Simulation summary

Q: What does r2SCAN ΔSCF give for the N–vacancy complex (N_P–V_Ga) in cubic gallium monophosphide (charge -3, atom: P with 3 Ga at 2.31 to 2.32 Å, 2.1 Å from the defect) (remark: such values missed their lab check, which had only other elements; one k-point can split like atoms by about 0.3 eV)?
A: The ΔBE(P 2p) vs. defect-free bulk is -1.64 eV, the initial-state P 2p binding-energy shift with respect to the pristine crystal is -1.65 eV and the screening contribution to the P 2p binding-energy shift with respect to the pristine crystal is 0.01 eV.